## zincblende indium phosphide in F$\bar{4}$3m, Mo replacing In
hybrid DFT (HSE06) results
distance from the Mo atom to its nearest neighbour, P (charge 0): 2.38 Å
displacement of the Mo atom from the lattice site (charge 0): 0.04 Å